compound & symmetry & method & frequency of the lowest Γ-point optical mode (negative values denote imaginary frequencies) [cm-1] \\
\hline
tetragonal intermetallic MgRh2Al & P4/mmm & BEEF-vdW & 128.0 \\